Computed values

Q: What does DFT (PBE) give for cubic perovskite CaNbO3 [Pm-3m]?
A: The calculated density is 4.621 g cm⁻³, the average nearest-neighbor distance ⟨d_NN⟩ is 2.177 Å, the lattice constant a is 4.021 Å and the average Ca-site bond length (12 nearest neighbors) is 2.844 Å.

Q: What does PBEsol+D3 give for CsGeI3 [R3m] (remark: doubtful: this method may have relaxed the cell to another structure than the given one)?
A: The single-crystal elastic constant C33 is 36.73 GPa, the single-crystal elastic constant C44 is 17.71 GPa, the ν_VRH is 0.252, the longitudinal sound speed in the polycrystalline material is 2.981 km/s, the S-wave velocity of the polycrystalline material is 1.718 km/s and the θ_D from elastic constants is 166.5 K.

Q: What does DFT (PBE) give for gallium yttrium nitride (GaYN2) [P3m1]?
A: The CBM effective mass is 0.13 mₑ.

Task: estimate the r2SCAN meta-GGA result for Ge3C2S2 [P3] (+3% biaxial strain in the (0001) plane, other dimensions held).
Answer: average nearest-neighbor distance ⟨d_NN⟩ 1.978 Å, min. S–1NN distance 2.210 Å and first-shell S bond distance (max.) 2.355 Å

Q: What does r2SCAN meta-GGA give for Ti2N2O [Cmc2_1]?
A: The CBM effective mass is 0.91 mₑ.

Task: estimate the PBE+D3(BJ) result for NbWSe3Te [P3m1] (+1.5% equibiaxial strain in (0001)).
Answer: volume per atom 22.0 Å³/atom

Task: estimate the DFT (PBE) result for InB4P5 [Cm].
Answer: ΔH_f -0.15 eV/atom

Q: What does MACE-MPA-0 (machine-learned potential) give for titanium cobalt nickel silicide (Ti4CoNi3Si4) [Pm] (+2% equibiaxial strain in (001))?
A: The volume per atom is 13.5 Å³/atom.